Simulation summary

Task: estimate the PBEsol result for CoNi3 [R-3m] (+1.6% biaxial strain in the (0001) plane).
Answer: volume 10.6 Å³ per atom

Task: estimate the HSE06 result for Sc2ZnAl [Cmmm].
Answer: volume 19.0 Å³ per atom